{"compound": "Sr2Mg3O5", "space_group": "Immm", "system": "+1.6% strain applied along the [001] axis", "method": "AK13", "calculated band gap [eV]": 3.6}
{"compound": "Pb5Mg2S5Se2", "space_group": "R3m", "method": "LC-ωPBE+SOC", "calculated band gap [eV]": 4.0}
{"compound": "Ni4Au", "space_group": "R-3m", "method": "PBEsol+DMFT", "calculated band gap [eV]": 0.0}
{"compound": "HfSnPtS6", "space_group": "P3m1", "method": "LC-ωPBE", "calculated band gap [eV]": 6.1}